Computed values

## (100)-oriented tetragonal Ba2Ca2SbBiS surface (space group I4mm), thickness t = 13.0 Å
mBEEF results
remark: doubtful: so small a gap may close between the k-points
calculated bandgap: 0.0 eV

## monoclinic MoWS2Te2 (space group Pm)
rev-vdW-DF2 results
remark: doubtful
electron band mass: 0.52 m_0

## tetragonal AgAu4La2Ge3 (space group P-4m2)
r2SCAN+rVV10+SOC results
mean density of states in a window of roughly ±0.4 eV centred on E_F: 0.405 states/eV per atom

## (110)-oriented tetragonal Fe2VNb surface (space group P4/mmm), thickness t = 3.9 Å
DFT-r2SCAN results
remark: doubtful: it includes the strain energy of another functional's geometry
surface energy σ: 2.3 J/m²